DFT results

manganese tin oxide MnSn₂O₅ (space group P1̄, No. 2), (12̄4) surface plane by r2SCAN -> surface energy σ 1.19 J m⁻²
barium copper zirconium sulfide BaCu₂ZrS₄ (space group P222₁, No. 17) by r²SCAN+rVV10 -> B0 42 GPa